DFT results

Calculations on the recoil ejection of W from the surface of initially clean W(110) with 21.2 H atoms added per nm² (θ = 0° kick along the outward normal to W, anchored by 10 W-W and 4 W-H bonds, 1.21 Å below the highest atom, 0.85 nm² cell, 0 K) with r²SCAN molecular dynamics (remark: not checked against measurements; the free atom's calculated spin isn't the real one's) yield an estimated kinetic energy of outward center-of-mass motion of escaped WH₄ for a recoil of 10.82 eV of 0.34 eV and an estimated kinetic energy of outward center-of-mass motion of escaped WH₄ for a recoil of 16.89 eV of 6.35 eV.